Simulation summary

According to r²SCAN, Li3NbS4 (space group P-43m) has a volume per atom of 28 Å³ per atom.